First-principles data

Crystal; Symmetry; System; Theory; Result; experiment
Bi2O3; C2, #5; -; PBE; "density ρ 9.71 g/cm3; E_hull (compound itself excluded from the hull) 82 meV atom⁻¹; cohesion energy 4.00 eV per atom"; "Bi2O3 (P21/c): cohesive energy = 1735.6 kJ/mol, or 3.5977 eV per atom (298 K, standard enthalpy of atomisation); Bi2O3 (α (bismite), P21/c): density = 9.371 g/cm³ (X-ray)"
ZrPt; Cmcm, #63; (110) surface; r2SCAN; specific surface energy 1.9 J/m2; -
NaIO3; R3c, #161; -; r2SCAN with spin-orbit coupling; "VB-edge spin splitting Δv from r2SCAN 20 meV; r2SCAN-calculated Rashba SOC parameter α of the VB edge 0.38 eV Å; r²SCAN VB-edge uniaxial spin fraction 50 %; overall single-axis fraction of the VBM spin texture (r2SCAN) 50 %; r²SCAN spin-splitting energy ΔE at the CBM 51 meV"; -
Cr2PN3; Cmc21, #36; -; r2SCAN; "density ρ 4.70 g/cm3; E_hull (compound itself excluded from the hull) 198 meV atom⁻¹; cohesion energy 4.62 eV per atom"; -
KY2CuS4; Cmcm; gap: HSE06, wavelength: 589, thickness: 500; an independent-particle absorption spectrum with spin-orbit coupling (PBE, with HSE06's shift); "calculated optical absorption edge minus bandgap (with SOC) 0.33 eV; spread in the absorption edge across light polarizations with SOC 0.09 eV; α_SOC(589 nm) 0.03 per μm; maximum theoretical photovoltaic efficiency of a 500 nm thick absorber layer including spin-orbit coupling 11.9 %; refractive index at 589 nm including spin-orbit coupling 2.64; birefringence at 589 nm with SOC 0.162"; -
MgPoO3; P63, #173; -; r2SCAN; volume per atom 14 Å3/atom; -
Tl3Fe2Cl9; P-3m1, #164; -; r2SCAN+U+rVV10; "largest local moment 3.96 μB; saturation magnetization 0.00 T; lowest energy among non-FM spin configurations, referenced to FM -83 meV per magnetic atom"; -
CsCrBrCl2; P4/mbm, #127; -; r2SCAN+U+rVV10 fit to orders, Monte Carlo; Curie temperature from exchange parameters fitted to energies of magnetic configurations 224 K; -